1. cubic OPt [No. 216]: SCAN (remark: doubtful: it includes the strain energy of another functional's geometry) relative total energy (P42/m phase taken as zero) 1020 meV/atom